crystal	space group	system	functional	remark	result
D022 Al3Ta	-	+2% strain along [001], no Poisson relaxation	PBE	without LO-TO splitting	top optical phonon 345 cm-1
A15 Nb3Ge	Pm-3n	+2% biaxial strain in the (110) plane	r2SCAN	-	density of states within about 0.2 eV of the Fermi level 1.130 states/eV per atom; energy relative to the unstrained cell 7.969 meV/atom; mean in-plane stress, positive in tension 4.458 GPa
SnPbO2S	Amm2	-	SevenNet-l3i5 (machine-learned potential)	-	lowest optical phonon at the zone centre (negative if imaginary) -144.2 cm⁻¹
cubic spinel Rh2CuO4	-	(001) in-plane biaxial strain of +0.5%	revPBE	-	net moment 0.00 μB/atom
Si2N2O	Cmc2_1	under uniaxial strain of -2% in the [100] direction	PBE	-	mean electron mass 0.46 m_e
CuInH2O2	P-4m2	-	MACE-MPA-0 (machine-learned potential)	-	volume 11.5 Å³/atom
BiMnS2Cl	C2/m	(001) in-plane biaxial strain of +3%	BLYP+U	doubtful	hole mass (harmonic mean over directions) 0.710 m_e
cubic TbH2	-	-	LAK	not the ground state; doubtful: the cells may differ in a second way, such as a distortion that only some of them made, so their differences needn't come from the stated change	density of states within about 0.2 eV of the Fermi level 2.560 states/eV per atom